baddeleyite-type HfO2, W–H defect pair (W_Hf–H_i), charge -1, spin 1, about C1 symmetry, nucleus: O with 2 Hf at 2.02 to 2.10 Å, 1 W at 2.04 Å and 1 H at 2.13 Å, 2.04 Å from the atom with the most spin by HSE06 -> a_iso(¹⁷O) 2.38 MHz, axial component of the ¹⁷O hyperfine tensor, (A∥ − A_iso)/2 -2.46 MHz, ¹⁷O C_Q -3.02 MHz, quadrupolar asymmetry parameter η_Q 0.61, N↑ − N↓ in the atom's Voronoi cell 0.056 electrons, local s-channel spin population (PAW-sphere projection) -0.001 electrons